Task: estimate the mBEEF result for CoAgInSb in P2/m (remark: doubtful: it includes the strain energy of another functional's geometry).
Answer: heat of formation 0.1 eV atom⁻¹

Task: estimate the HSE06+D3 result for C14H8Se2 in Pbca.
Answer: effective mass of electrons 2.66 m_0

Task: estimate the DFT-PBEsol result for RbO4Cl in No. 137.
Answer: volumetric mass density 2.936 g/cc, mean nearest-neighbor separation 1.726 Å, a 5.341 Å, cell parameter along the c axis 7.332 Å and mean bond length between the Rb site and its 12 nearest neighbours 3.133 Å
In the lab, RbO4Cl (orthorhombic, Pnma) shows a density of 3.014 g/cm³ (single crystal).

Q: What does rev-vdW-DF2 give for ScHSSe in No. 36?
A: The lowest ω_opt(Γ) (< 0 if imaginary) is 67.55 1/cm, the strong-absorption edge at α = 10 × 10⁴ cm⁻¹ is 2.006 eV, the reflectivity at 589 nm is 31.05 %, the real refractive index (589 nm) is 3.371, the imaginary part of the refractive index at 589 nm is 0.673 and the real refractive index (193 nm) is 1.802.

Task: estimate the MACE-MPA-0+D3(BJ) (machine-learned potential) result for Ca3Mg2Li2P4 in No. 164 (remark: without LO-TO splitting).
Answer: maximum zone-center phonon frequency (no LO-TO splitting) 476 1/cm

Task: estimate the r²SCAN+D3(BJ) result for C10H24P2O4 in C2/m (-2% uniaxial strain along [001]).
Answer: elastic strain energy 0.185 meV atom⁻¹ and axial stress under uniaxial loading (tensile positive) 0.058 GPa

Task: estimate the DFT-r2SCAN result for Au7Cu2 in No. 162.
Answer: a 4.985 Å, cell parameter along the c axis 6.849 Å, volumetric mass density 16.96 g/cc and mean nearest-neighbor separation 2.746 Å

Q: What does rev-vdW-DF2+U give for C10H22MnN4O16P4 in No. 2?
A: The maximum local spin moment is 4.666 Bohr magnetons.

Task: estimate the r²SCAN+rVV10 result for TiCo2Ge in No. 123 (remark: doubtful: a missing or small moment may come from starting with too little spin, or none).
Answer: mean density of states in a window of roughly ±0.4 eV centred on E_F 0.820 states/eV per atom

Q: What does SevenNet-l3i5 (machine-learned potential) give for Co7Ge3Si in No. 187?
A: The lowest ω_opt(Γ) (< 0 if imaginary) is -31.63 1/cm.

Q: What does r²SCAN+rVV10 give for HfReSe3Te in No. 6?
A: The volumetric mass density is 8.677 g/cc, the mean nearest-neighbor separation is 2.589 Å, the a is 6.154 Å, the b-axis lattice constant is 3.528 Å, the cell parameter along the c axis is 12.86 Å and the β angle of the conventional unit cell is 90.50 °.

Q: What does DFT-PBEsol give for NaLiRaSnSe4 in No. 82 (-2.4% equibiaxial strain in (001))?
A: The theoretical minimum direct band gap is 1.912 eV.

Q: What does MACE-MPA-0 (machine-learned potential) give for B4As3N in No. 215?
A: The isotropic shear modulus μ (Hill approximation) is 86.70 GPa, the isotropic Young's modulus in the Voigt–Reuss–Hill (VRH) scheme is 221.1 GPa, the C11 is 229.3 GPa, the C12 is 130.8 GPa, the C44 is 126.6 GPa and the Poisson's ratio (Voigt–Reuss–Hill average) is 0.275.

Task: estimate the r²SCAN+rVV10 result for ZnWSe4 in No. 15.
Answer: heat of formation -0.3 eV atom⁻¹

Task: estimate the r²SCAN+rVV10 result for ZrPt2 in No. 71.
Answer: heat of formation -1.1 eV atom⁻¹

Task: estimate the DFT-r2SCAN result for VPd5 in Cmmm (-1.6% biaxial strain in the (100) plane).
Answer: mean atomic volume 15 Å3/atom

Task: estimate the r²SCAN0 result for ordered Cu3VS2Te0.5Se1.5 in No. 8 (+1% equibiaxial strain in (001)).
Answer: theoretical minimum direct band gap 2.637 eV

Task: estimate the DFT-HSE06 result for Mg2AsN3 in No. 64.
Answer: theoretical electronic band gap 3.2 eV

Task: estimate the rVV10 result for O in P41212 (at 2 GPa) (remark: doubtful).
Answer: hole effective mass (harmonic mean over directions) 3.166 m_0

Task: estimate the r²SCAN0 result for γ-Si3N4 in Fd-3m (+0.8% uniaxial strain along [110]).
Answer: theoretical electronic band gap 5.8 eV
Experimentally, unstrained Si3N4 (γ, spinel, Fd-3m) has a band gap of 5.05 eV (direct).

Task: estimate the DFT-r2SCAN result for InGa5AsSb5 in No. 156 (uniaxially strained by -1.2% along [0001]).
Answer: mean atomic volume 29 Å3/atom

Q: What does TM give for CsRbOsO4 in No. 82 (I-4 ordering, 78% unlike pairs)?
A: The heat of formation is -1.3 eV atom⁻¹.

Task: estimate the DFT-PBEsol result for Li7Ag2 in No. 162.
Answer: mean atomic volume 17 Å3/atom

Task: estimate the r²SCAN+D3(BJ) result for YOI in R-3m (+1.2% biaxial strain in the (0001) plane).
Answer: a 3.950 Å, cell parameter along the c axis 31.81 Å, volumetric mass density 5.372 g/cc, mean nearest-neighbor separation 2.531 Å, minimum distance from I to its nearest neighbors 3.135 Å and longest I bond length in the first coordination shell 3.135 Å